Task: estimate the r2SCAN+SOC result for Cu4PtPd3 (space group Im-3m, #229).
Answer: enthalpy of mixing ΔH_mix from the Pm-3m end members PdCu and PtCu -11.53 meV per atom